First-principles data

Task: estimate the MACE-MPA-0 (machine-learned potential) result for CaGeCO in P3m1.
Answer: formation enthalpy -0.28 eV per atom

Task: estimate the PBE result for the Ag-Cu-Sn compound AgCu2Sn in P3m1.
Answer: formation enthalpy 0.09 eV per atom

Task: estimate the LDA result for ordered MoS0.5Se1.5 in P3m1 (remark: doubtful: it includes the strain energy of another functional's geometry).
Answer: formation enthalpy -0.82 eV per atom

Q: What does RPBE give for AgVTe2 (silver vanadium telluride) in R-3m (remark: not the ground state; doubtful: it includes the strain energy of another functional's geometry)?
A: The formation enthalpy is -0.09 eV per atom.

Task: estimate the PBEsol result for Ga3N2As in Imm2.
Answer: formation enthalpy -0.29 eV per atom

Q: What does PBE give for NaCl-type BAs?
A: The formation enthalpy is 0.87 eV per atom.

Task: estimate the PBE result for ordered LiTa0.5Nb0.5O3 in R3 (remark: doubtful: it includes the strain energy of another functional's geometry).
Answer: formation enthalpy -2.67 eV per atom

Q: What does WC give for TaNb2CN2 in C2 (remark: doubtful: it includes the strain energy of another functional's geometry)?
A: The formation enthalpy is -1.01 eV per atom.

Q: What does PBE give for ordered Ba0.5Sr0.5ZrO3 in Amm2 (started as Cm)?
A: The formation enthalpy is -3.29 eV per atom.

Task: estimate the vdW-DF-C09 result for ordered Ba0.5Ca0.5Pd2Bi2 in I4/mmm (remark: doubtful: it includes the strain energy of another functional's geometry).
Answer: formation enthalpy -0.39 eV per atom

Q: What does PET-OMAD-S (machine-learned potential) give for K2HCl in P4/mbm?
A: The formation enthalpy is -1.03 eV per atom.

Q: What does PBEsol give for In2NiSn in P4/mmm (remark: doubtful: it includes the strain energy of another functional's geometry)?
A: The formation enthalpy is -0.01 eV per atom.

Q: What does PBEsol give for FeRu in R-3m (remark: not the ground state)?
A: The formation enthalpy is 0.18 eV per atom.

Q: What does PBEsol give for ordered CdTe0.75Se0.25 in P-43m?
A: The formation enthalpy is -0.41 eV per atom.

Q: What does PBEsol give for ScAlO3 in P63/mmc?
A: The formation enthalpy is -3.38 eV per atom.

Task: estimate the MACE-MPA-0 (machine-learned potential) result for Ag2Ga2TeSe3 in Fmm2.
Answer: formation enthalpy -0.40 eV per atom

Q: What does PBE+D3(BJ) give for CuSiN2 in P-6m2 (remark: doubtful)?
A: The formation enthalpy is 0.48 eV per atom.

Task: estimate the PBE+D4 result for AuNaH2O2 in Pm (remark: doubtful: it includes the strain energy of another functional's geometry).
Answer: formation enthalpy -0.65 eV per atom

Q: What does PBE give for OsPt2 in Immm?
A: The formation enthalpy is 0.15 eV per atom.

Task: estimate the PBEsol result for AlTaO4 in Cmc21 (remark: doubtful: it includes the strain energy of another functional's geometry).
Answer: formation enthalpy -2.84 eV per atom

When Mn2Sb (P4/nmm) is measured, the formation enthalpy is -7.8 kcal/mol (298 K).
Q: What does optB86b-vdW give for Mn2Sb (manganese antimonide) in P-62m (remark: doubtful: it includes the strain energy of another functional's geometry)?
A: The formation enthalpy is 0.25 eV per atom.

Q: What does PBE+U give for Sr3V2O6 (strontium vanadium oxide) in C2/m?
A: The formation enthalpy is -2.85 eV per atom.

Task: estimate the optB86b-vdW result for MoNbS2Se2 in Pm (remark: doubtful: it includes the strain energy of another functional's geometry).
Answer: formation enthalpy -0.94 eV per atom

Task: estimate the rev-vdW-DF2 result for Ge2SbGaSe5 in P3m1.
Answer: formation enthalpy -0.30 eV per atom

Task: estimate the PBE+U result for Ni11CdO16 (nickel cadmium oxide) in P-4m2.
Answer: formation enthalpy -1.04 eV per atom

Q: What does PBEsol give for Ag2SeBr6 in Fm-3m?
A: The formation enthalpy is -0.08 eV per atom.

Task: estimate the rSCAN result for cubic HfPbO3 in Pm-3m (started as Pmmm).
Answer: formation enthalpy -2.84 eV per atom

Task: estimate the PBE result for FeMo2 in P-3m1 (P-3m1 order with 67% unlike pairs) (remark: doubtful: it includes the strain energy of another functional's geometry).
Answer: formation enthalpy 0.16 eV per atom

Task: estimate the MACE-MPA-0 (machine-learned potential) result for PbGeSiN4 in Pm.
Answer: formation enthalpy 0.00 eV per atom

Q: What does PET-OMAD-S (machine-learned potential) give for W4Mo in I4/m?
A: The formation enthalpy is 0.00 eV per atom.

Q: What does r2SCAN give for ordered FeGe0.5Si0.5 in P-6m2 (remark: doubtful: it includes the strain energy of another functional's geometry)?
A: The formation enthalpy is -0.05 eV per atom.

Task: estimate the SCAN result for SrAl2TiO6 (strontium aluminum titanium oxide) in I-42m.
Answer: formation enthalpy -3.17 eV per atom